First-principles data

lithium manganese nickel germanide Li$_{3}$Mn$_{5}$Ni$_{5}$Ge$_{5}$ in Pmmn / r2SCAN / bulk modulus K: 101 GPa
Ti3B4C in R-3m / r2SCAN / average volume per atom: 8.9 A^3/atom
cobalt nickel phosphide CoNi$_{3}$P$_{8}$ in R-3, spin-orbit: if heavy / anisotropic Eliashberg theory in r2SCAN / anisotropic Eliashberg Tc with the r2SCAN functional (incl. SOC correction, if any): 2.4 K
copper silver tin phosphide Cu$_{3}$AgSnP$_{10}$ in R3m, temperature: 600, bands: hse06, carriers: electrons, doping: 19 / AMSET without the carriers' screening of phonons (r2SCAN's bands fitted to HSE06's, with spin-orbit coupling) / μ$_{e}$ (AMSET, 600 K): 249 cm²/(V s) / AMSET electron mobility along the second-best axis at 600 K: 273 cm²/(V s) / relative contribution of polar optical phonons to electron scattering in the pure crystal at 600 K: 93 % / polar optical phonon scattering rate of electrons in the pure crystal at 600 K: 22.8 per ps / AMSET-calculated mobility at 600 K for an electron concentration of 10¹⁹ cm⁻³: 171 cm²/(V s) / σ (AMSET, n$_{e}$ = 10¹⁹ cm⁻³, T = 600 K): 274 S/cm
potassium bismuth oxide KBiO$_{2}$ in C2/c / r2SCAN+rVV10 / theoretical bandgap: 2.03 eV
ZrRhAs in F-43m / r2SCAN / calculated density: 7.98 g/cc / signed distance to the hull of all other phases (positive above): 9 meV/atom / atomisation energy per atom: 5.82 eV atom⁻¹
palladium gallium oxide Pd$_{2}$Ga$_{2}$O$_{7}$ in P2/m / r2SCAN / shear modulus: 73 GPa / elastic modulus: 189 GPa
S2 Se1 Zn3 in Cc / ensemble Monte Carlo (on r2SCAN's valleys corrected by HSE06) / percentage fall in electron velocity from its maximum on doubling the field: 37 % / maximum of the electron velocity–field curve: 1.86 10⁷ cm/s / field E at which electron v$_{d}$ reaches 90% of v$_{max}$: 42 kV/cm / electron mobility parallel to the electric field (Monte Carlo): 600 cm²/(V s) / field E$_{peak}$ of maximum electron drift velocity: 54 kV/cm / average electron energy at 100 kV/cm: 0.948 eV
dimorphite (As4S3) in Pnma, temperature: 600, bands: hse06, doping: 21 / Boltzmann transport with scattering in proportion to the density of states (r2SCAN's bands fitted to HSE06's, with spin-orbit coupling) / Seebeck coefficient at 600 K and an electron concentration of 10²¹ cm⁻³ with a scattering rate proportional to the density of states: -19 μV K⁻¹ / thermopower at 600 K for hole doping of 10²¹ cm⁻³ in the DOS scattering model: 38 μV K⁻¹
ThReCo in Imma, (001) surface / r2SCAN / surface energy γ: 2.12 J/m²
W2Si3O12 in P1 / r2SCAN / magnetization M: 0.00 μB/atom
Os3O6Br4 in Pmmm / r2SCAN+rVV10 / heat of formation: -0.75 eV atom⁻¹